Computed values

When MnYFrSe3 (space group #63) is calculated with r²SCAN+rVV10, the mean Bader charge on francium atoms is 0.81 e, the mean Bader charge on yttrium atoms is 1.96 e, the mean Bader charge on manganese atoms is 1.03 e and the mean Bader charge on selenium atoms is -1.27 e.

When AlCo2Ba2F11 (space group #145) is calculated with r²SCAN+U, the mean Bader charge on barium atoms is 1.77 e, the mean Bader charge on cobalt atoms is 1.53 e, the mean Bader charge on aluminum atoms is 2.63 e and the mean Bader charge on fluorine atoms is -0.84 e.

We ran r²SCAN+rVV10 on AlSb2S4Br (space group #12) and found that its mean Bader charge on aluminum atoms is 2.35 e, its mean Bader charge on antimony atoms is 1.32 e, its mean Bader charge on sulfur atoms is -1.10 e and its mean Bader charge on bromine atoms is -0.60 e.

We ran r2SCAN meta-GGA on CaAg4Al4 (space group I4/m) and found that its mean Bader charge on calcium atoms is 1.49 e, its mean Bader charge on silver atoms is -1.55 e and its mean Bader charge on aluminum atoms is 1.18 e.

When Zr2VNi (space group P4/mmm) is calculated with r2SCAN meta-GGA, the mean Bader charge on zirconium atoms is 1.02 e, the mean Bader charge on vanadium atoms is -0.55 e and the mean Bader charge on nickel atoms is -1.48 e.

We ran r2SCAN meta-GGA on TaNbSi (space group Fmmm) and found that its mean Bader charge on tantalum atoms is 0.60 e, its mean Bader charge on niobium atoms is 0.73 e and its mean Bader charge on silicon atoms is -1.33 e.

We ran r²SCAN+U on beta-cobalt tetraborate and found that its mean Bader charge on cobalt atoms is 1.47 e, its mean Bader charge on boron atoms is 2.44 e and its mean Bader charge on oxygen atoms is -1.60 e.

When Ti2MnIr (space group P4/mmm) is calculated with r2SCAN meta-GGA, the mean Bader charge on titanium atoms is 1.40 e, the mean Bader charge on manganese atoms is -0.68 e and the mean Bader charge on iridium atoms is -2.12 e.

When MgHf2FeIr2Al2 (space group P-4m2) is calculated with r2SCAN meta-GGA, the mean Bader charge on magnesium atoms is 1.54 e, the mean Bader charge on hafnium atoms is 1.47 e, the mean Bader charge on iron atoms is -0.41 e, the mean Bader charge on iridium atoms is -3.44 e and the mean Bader charge on aluminum atoms is 1.40 e.

We ran r2SCAN meta-GGA on ScNb5 (space group Cmmm) and found that its mean Bader charge on scandium atoms is 1.29 e and its mean Bader charge on niobium atoms is -0.26 e.

When HgTl2S (space group R3m) is calculated with r²SCAN+rVV10, the mean Bader charge on mercury atoms is -0.09 e, the mean Bader charge on thallium atoms is 0.51 e and the mean Bader charge on sulfur atoms is -0.94 e.

When PdPt2Ga2 (space group C2/m) is calculated with r2SCAN meta-GGA, the mean Bader charge on palladium atoms is -0.20 e, the mean Bader charge on platinum atoms is -0.74 e and the mean Bader charge on gallium atoms is 0.84 e.

We ran r²SCAN+rVV10 on Bi2CeCs2Se6 (space group #12) and found that its mean Bader charge on cesium atoms is 0.80 e, its mean Bader charge on cerium atoms is 1.85 e, its mean Bader charge on bismuth atoms is 1.19 e and its mean Bader charge on selenium atoms is -0.97 e.

We ran r2SCAN meta-GGA on Fe4Al13 (space group C2/m) and found that its mean Bader charge on iron atoms is -3.78 e and its mean Bader charge on aluminum atoms is 1.16 e.

When InGeNbO6 (space group #102) is calculated with r2SCAN meta-GGA, the mean Bader charge on indium atoms is 2.03 e, the mean Bader charge on germanium atoms is 2.58 e, the mean Bader charge on niobium atoms is 2.91 e and the mean Bader charge on oxygen atoms is -1.25 e.

When In3Pd12Fe (space group #123) is calculated with r2SCAN meta-GGA, the mean Bader charge on iron atoms is 0.85 e, the mean Bader charge on palladium atoms is -0.28 e and the mean Bader charge on indium atoms is 0.84 e.

We ran r2SCAN meta-GGA on AgKC2 (space group #123) and found that its mean Bader charge on potassium atoms is 0.84 e, its mean Bader charge on silver atoms is 0.28 e and its mean Bader charge on carbon atoms is -0.56 e.

We ran r2SCAN meta-GGA on Pd6La2As3 (space group #189) and found that its mean Bader charge on lanthanum atoms is 1.64 e, its mean Bader charge on palladium atoms is -0.35 e and its mean Bader charge on arsenic atoms is -0.40 e.

When RuGdSr2O6 (space group #12) is calculated with r2SCAN meta-GGA, the mean Bader charge on strontium atoms is 1.63 e, the mean Bader charge on gadolinium atoms is 2.09 e, the mean Bader charge on ruthenium atoms is 2.15 e and the mean Bader charge on oxygen atoms is -1.25 e.

We ran r²SCAN+rVV10 on C18H17FO2S (space group #2) and found that its mean Bader charge on carbon atoms is 0.05 e, its mean Bader charge on hydrogen atoms is 0.06 e, its mean Bader charge on oxygen atoms is -1.25 e, its mean Bader charge on sulfur atoms is 1.39 e and its mean Bader charge on fluorine atoms is -0.69 e.

We ran r2SCAN meta-GGA on Mn4V3Ta (space group #47) and found that its mean Bader charge on tantalum atoms is 0.45 e, its mean Bader charge on vanadium atoms is 0.64 e and its mean Bader charge on manganese atoms is -0.59 e.

When Sn2ZnO5 (space group #63) is calculated with r2SCAN meta-GGA, the mean Bader charge on zinc atoms is 1.39 e, the mean Bader charge on tin atoms is 2.58 e and the mean Bader charge on oxygen atoms is -1.31 e.

We ran r2SCAN meta-GGA on Al7Cu2Zr3 (space group #166) and found that its mean Bader charge on zirconium atoms is 1.13 e, its mean Bader charge on copper atoms is -2.35 e and its mean Bader charge on aluminum atoms is 0.19 e.

When SrIr2Sb2 (space group P21/m) is calculated with r2SCAN meta-GGA, the mean Bader charge on strontium atoms is 1.43 e, the mean Bader charge on iridium atoms is -1.07 e and the mean Bader charge on antimony atoms is 0.36 e.